ωB97M-V/C-PCM//B3LYP-D4 predicts that the Ge-Si oxidation reaction of GeH2(SiH3)-SiH3 (a molecular model of SiGe) with aqueous peroxyacetic acid (oxidation in a single elementary step, 1 molar etchant, 3 more waters included explicitly) (remark: this method missed its lab check; the change with temperature is unreliable; ωB97M-V's barriers for Ge and SiGe are far above those from measured etch rates) has a log10 of the Eyring rate constant per bond (s⁻¹) at 80 °C and 1 M etchant of -7.2.